Calculated properties

When a V_La[0] center in La2BiTe in I41/amd, no. 141 (in the lanthanum-rich limit) is calculated with r²SCAN+rVV10, the formation energy is 2.7 eV.

When a V_O[0] center in Sr4HfO6 in R-3c, no. 167 (in the oxygen-rich limit) is calculated with DFT (r2SCAN), the formation energy is 6.8 eV.

When a V_O[0] center in Mg3ZnO4 in Pm-3m, no. 221 (in the oxygen-rich limit) is calculated with DFT (r2SCAN), the formation energy is 6.1 eV.

We ran DFT (r2SCAN) on a V_O[0] center in Ba2NpNbO6 in C2/m, no. 12 (in the oxygen-rich limit) and found that its formation energy is 6.4 eV.